Simulation summary

mBJ predicts that HfGeO4 (I41/a, #88) ((001) in-plane biaxial strain of +1.2%) has a computed band gap of 6.10 eV.

DFT-PBEsol predicts that the zinc silver chloride ZnAgCl3 (P-31m, #162) has a computed band gap of 2.41 eV.

HSE06+D3(BJ) predicts that the mercury telluride HgTe (Pnma, #62) has a computed band gap of 0.66 eV. Experimentally, HgTe (phase not stated) has a band gap of 0.0 eV (zero-gap material).

HISS predicts that the Zr-Ru-Co-Ga compound ZrRuCoGa (F-43m, #216) (remark: doubtful) has a computed band gap of 0.60 eV.